First-principles data

* rock-salt lead(II) selenide, (001) facet, d_slab = 6.2 Å: DFT (LDA) ionization potential (IP) 4.5 eV
* AlTaO4 (C2/m), (100) surface, 11.6 Å film: DFT-r2SCAN ionization potential (IP) 7.9 eV
* Mn2AsPS6, two-dimensional structure: DFT-PBEsol (remark: doubtful) ionization potential (IP) 4.9 eV
* BiSbTe3 (R3m, no. 160), two-dimensional structure, thickness of 3 layers: PBE+D3 ionization potential (IP) 4.8 eV